hexagonal ReTe₂ (space group P-6m2, no. 187) by r2SCAN+rVV10 (remark: without LO-TO splitting) => highest-frequency Γ mode without LO–TO splitting 226 cm⁻¹
triclinic CaGe₂O₅, (001)-plane biaxial strain: -1.5% by DFT (PBEsol) => calculated electronic band gap 2.84 eV